Calculated properties

1. AcPtAl(1 1 0) surface [P213]: DFT (r2SCAN) r²SCAN adsorption energy of H -0.704 eV, r²SCAN adsorption energy of CO -1.55 eV, difference in adsorption energy (H minus CO) at the r2SCAN level 0.84 eV
2. YPd5Te(0 0 1) surface [P4/mmm]: DFT (r2SCAN) r²SCAN adsorption energy of H -0.61 eV, r²SCAN adsorption energy of CO -1.31 eV, difference in adsorption energy (H minus CO) at the r2SCAN level 0.70 eV
3. Cr3AlB4(0 0 1) surface [Pmmm]: DFT (r2SCAN) r²SCAN adsorption energy of H -0.47 eV, r²SCAN adsorption energy of OH -1.838 eV, difference in adsorption energy (H minus OH) at the r2SCAN level 1.37 eV
4. rocksalt LaBi(1 0 0) surface: DFT (r2SCAN) r²SCAN adsorption energy of H 0.73 eV
5. LiTa2N3 [Immm], (103) surface: DFT (r2SCAN) r²SCAN adsorption energy of H -0.12 eV
6. Zr5C4(0001) surface [R-3m]: DFT (r2SCAN) r²SCAN adsorption energy of H -1.25 eV
7. Ag6ZnAl(0001) surface [P-6m2]: DFT (r2SCAN) r²SCAN adsorption energy of H 0.05 eV, r²SCAN adsorption energy of O -0.15 eV, r2SCAN adsorption energy of H relative to that of O 0.20 eV
8. HoAuIn(11-21) surface [P-62m]: DFT (r2SCAN) r²SCAN adsorption energy of H -0.618 eV, r²SCAN adsorption energy of CO -1.32 eV, difference in adsorption energy (H minus CO) at the r2SCAN level 0.70 eV
9. TiTa5C6 [C2/m]: DFT (r2SCAN) r²SCAN adsorption energy of H 0.04 eV, r²SCAN adsorption energy of Cl -1.51 eV, r2SCAN adsorption energy of H relative to that of Cl 1.55 eV
10. Zr6RuBi2(10-10) surface [P-62m]: DFT (r2SCAN) r²SCAN adsorption energy of H -1.328 eV
11. D022 Pd3Tl(1 1 2) surface: DFT (r2SCAN) r²SCAN adsorption energy of H -0.61 eV, r²SCAN adsorption energy of S -1.358 eV, r2SCAN adsorption energy of H relative to that of S 0.75 eV
12. NiIrO4(1 1 0) surface [P2/c], slab: large: DFT (r2SCAN) r²SCAN adsorption energy of H -1.72 eV, r²SCAN adsorption energy of CH3 -0.67 eV, difference in adsorption energy (H minus CH3) at the r2SCAN level -1.05 eV